Computed values

Q: What does DFT-HSE06 give for a (100) slab of BaRh2GeP (slab thickness of about 8 Å)?
A: The workfunction is 3.9 eV.